First-principles data

compound  case  method  remark  result
bcc W(110) on top of cubic LaAlO₃(110)  -  r2SCAN+rVV10 with HSE06 band edges  this method failed a lab check: a barrier's change between two metals on one substrate  Schottky barrier to the conduction band 1.05 eV; Schottky barrier to the valence band 3.82 eV
K₂O(111) grown on Mg₄Nb₂O₉(0001)  -  r2SCAN+rVV10  -  work of separation per unit area 1.30 J m⁻²; shortest interatomic distance across the interface 1.89 Å; interfacial dipole energy -1.60 eV
NdTe(100) grown on cubic ZnS(110)  -  r2SCAN+rVV10  this method failed a lab check: work of separation  work of separation per unit area 0.60 J m⁻²
B in place of Al or Ga at the interface of Al0.25Ga0.75N on GaN(0001)  2.85×10¹⁴ per cm²  hybrid DFT (HSE06)  -  interfacial segregation energy relative to bulk GaN -0.08 eV; interfacial segregation energy relative to bulk Al₀.₂₅Ga₀.₇₅N 0.05 eV; solute energy within Al₀.₂₅Ga₀.₇₅N referenced to that within GaN -0.13 eV; shift of the VBO and CBO (Al₀.₂₅Ga₀.₇₅N − GaN) -0.01 eV
Pnma CaTiO3(001) on P-4m2 InGaSb2(100) [zincblende (110)]  -  r2SCAN+rVV10  -  work of separation per unit area 0.50 J m⁻²; shortest interatomic distance across the interface 2.19 Å; interfacial dipole energy -0.86 eV
Al/Ga₂AsSb(110) contact  -  DFT (r2SCAN)  -  interface energy per unit area 0.77 J m⁻²
film of Bi₂O₂Se(101) on Ba₂PbO₄(001)  -  r2SCAN+rVV10 with HSE06 band edges  -  hole barrier from the film into the substrate 1.49 eV
amorphous Dy₀.₇Hf₀.₃O₁.₆₅/ML MoS₂ insulator-semiconductor interface  -  DFT (r2SCAN)  a learned potential made the glass; this method failed its lab check  density ρ of the insulating film 8.387 g/cc; electronic contribution to the insulator's dielectric constant 3.843
P-4m2 Si3Ge(112) [diamond structure (110)] on I-42d CuInS2(110)  -  r2SCAN+rVV10 with HSE06 band edges  not checked against measurements  hole barrier from the film into the substrate 0.71 eV; electron barrier from the substrate into the film 0.35 eV
Ag(111)/rock salt-structured ScN(001) interface  -  r2SCAN+rVV10 with HSE06 band edges  -  Schottky barrier to the conduction band 0.02 eV
Fd-3m LaRh2(110) on R-3m NaHF2(11-20)  -  r2SCAN+rVV10  -  shortest interatomic distance across the interface 1.73 Å; interfacial dipole energy 1.14 eV
YAg(100) grown on triclinic HfZrO₄(001) [baddeleyite (001)]  -  r2SCAN+rVV10  -  shortest interatomic distance across the interface 2.25 Å; interfacial dipole energy -0.46 eV